{"formula": "orthorhombic ordered Hg0.8Zn0.2Se0.4Te0.6", "sg": "Imm2, #44", "case": "(100) facet, 8.9 Å thick film", "xc": "HSE06", "theoretical band gap [eV]": 1.21}